First-principles data

compound & symmetry & case & theory & remark & result \\
\hline
NiCuGa4 & Fmmm & Li_{Ni} center, substitution level 1/4 & r²SCAN & - & electronic density of states near the Fermi level (within about 0.4 eV) 0.383 states/eV per atom \\
Ti3Ag(100) & P4/nmm & 4.3 Å thick & r²SCAN & doubtful: the cell's symmetry or starting geometry may have kept it from a lower structure & average nearest-neighbor distance ⟨dNN⟩ 2.704 Å; film thickness t from the outermost nuclear positions 2.816 Å; smallest interatomic separation 2.439 Å \\
MgLaAg & P31m & Pt_{Ag} center (next to 3 La and 6 Mg), substitution level 1/9 & r²SCAN & - & energy of substitution -1.84 eV \\
La3Pd4Ge4 & C2/m & As_{Ge} center (5-fold site), substitution level 1/12 & rev-vdW-DF2 & - & electronic density of states near the Fermi level (within about 0.4 eV) 0.644 states/eV per atom \\